DFT results

| Crystal | Space group | Theory | Result |
|---|---|---|---|
| Sc4AlC2Sb | P-6m2 | r2SCAN meta-GGA | mass density 4.104 g/cm3; mean nearest-neighbour distance 2.488 Å; lattice parameter a 3.360 Å; unit cell dimension c 14.59 Å; average of the 12 shortest interatomic distances from the Al site 3.237 Å |
| AgCoS2 | C2/m | evGW@r2SCAN | theoretical band gap 1.36 eV |